Simulation summary

## Sr3Mg2P4 (space group C2/m)
r2SCAN results
principal EFG component Vzz at the Mg site: -0.79 ×10²¹ V/m²
magnesium electric field gradient (EFG) asymmetry parameter: 0.70
Mg NQCC (absolute value): 3.79 MHz
max. NQR freq. (Mg): 1.05 MHz

## vanadium diselenide (space group P2₁/m)
r²SCAN+rVV10 results
D_calc: 5.57 g/cm^3